Calculated properties

## InAlGa2As4 [Cm]
DFT (LDA) results
remark: doubtful: it includes the strain energy of another functional's geometry
enthalpy of mixing ΔH_mix from the Cm end members InAl₃As₄ and InGa₃As₄: 1.730 meV per atom